Q: What does GGA-PBEsol give for the Σ5 (430)/(100)[001] asymmetric tilt grain boundary in fcc Al (remark: not checked against measurements)?
A: The W_sep is 1.75 J/m^2.

Q: What does GGA-PBEsol give for the Σ43 (335)[1-10] symmetric tilt grain boundary in rock-salt TiN (remark: not checked against measurements)?
A: The W_sep is 3.94 J/m^2.